When the (001) surface of Cu2MgSnTe4 [I-42m] is calculated with band alignment (HSE06, as a correction to r2SCAN+rVV10), the HSE06 driving force for photocatalytic H₂ evolution at pH 7 is -0.15 eV, the depth of the valence band edge below the water oxidation level at pH 7 with the HSE06 hybrid functional is -0.14 eV and the lesser of the H₂ and O₂ evolution margins in neutral water at the lowest-energy facet with the HSE06 hybrid functional is -0.15 eV.
When the (001) facet of SbAsSe3 [Pnma] is calculated with band alignment (HSE06, as a correction to r2SCAN+rVV10), the HSE06 driving force for photocatalytic H₂ evolution at pH 7 is -0.35 eV, the depth of the valence band edge below the water oxidation level at pH 7 with the HSE06 hybrid functional is -0.02 eV and the lesser of the H₂ and O₂ evolution margins in neutral water at the lowest-energy facet with the HSE06 hybrid functional is -0.35 eV.
We ran band alignment (HSE06, as a correction to r2SCAN+rVV10) on the (111) facet of double perovskite Cs2NaScCl6 (remark: about 1.4 eV less on a face of like energy) and found that its HSE06 driving force for photocatalytic H₂ evolution at pH 7 is 2.86 eV.
When the (110) surface of AlN [F-43m] is calculated with band alignment (HSE06, as a correction to r2SCAN+rVV10), the HSE06 driving force for photocatalytic H₂ evolution at pH 7 is 1.70 eV, the depth of the valence band edge below the water oxidation level at pH 7 with the HSE06 hybrid functional is 1.62 eV and the lesser of the H₂ and O₂ evolution margins in neutral water at the lowest-energy facet with the HSE06 hybrid functional is 1.62 eV.
When the (010) surface of Li2In2SiS6 [Cc] is calculated with band alignment (HSE06, as a correction to r2SCAN+rVV10), the HSE06 driving force for photocatalytic H₂ evolution at pH 7 is -0.09 eV, the depth of the valence band edge below the water oxidation level at pH 7 with the HSE06 hybrid functional is 2.10 eV and the lesser of the H₂ and O₂ evolution margins in neutral water at the lowest-energy facet with the HSE06 hybrid functional is -0.09 eV.
We ran band alignment (HSE06, as a correction to r2SCAN+rVV10) on the (010) facet of wurtz-kesterite Ag2ZnSiS4 and found that its HSE06 driving force for photocatalytic H₂ evolution at pH 7 is 0.34 eV, its depth of the valence band edge below the water oxidation level at pH 7 with the HSE06 hybrid functional is 1.43 eV and its lesser of the H₂ and O₂ evolution margins in neutral water at the lowest-energy facet with the HSE06 hybrid functional is 0.34 eV.
We ran band alignment (HSE06, as a correction to r2SCAN+rVV10) on the (110) facet of MgCdSi2P4 [I-4] (against: water) and found that its HSE06 driving force for photocatalytic H₂ evolution at pH 7 is 0.19 eV, its depth of the valence band edge below the water oxidation level at pH 7 with the HSE06 hybrid functional is 0.67 eV and its lesser of the available HER and OER overpotentials in neutral water at the HSE06 level is 0.19 eV.